BEEF-vdW gives Cu2Sc2Ba2Te3Se3 in Cm (remark: doubtful: it includes the strain energy of another functional's geometry) a ΔH_mix relative to BaScCuTe3 (Cmcm) and BaScCuSe3 (Cmcm) of 21.22 meV atom⁻¹.